Compound & Symmetry & System & Theory & Remark & Isotropic ¹⁸⁹Os hyperfine coupling a [MHz] \\
\hline
rutile SnO2 & P42/mnm & Os on Sn's site, charge +3, spin 1/2, about D2h symmetry, nucleus: Os with 6 O at 1.85 to 1.89 Å, part of the defect and with the most spin & PBEsol on HSE06 geometries & transition-metal guests' couplings missed their lab check; much of the isotropic part may be the PAW potential's error; the PAW potential made test molecules' isotropic parts too large; the orbital term is left out, and may be large; the isotropic part lacks core polarization & -101 \\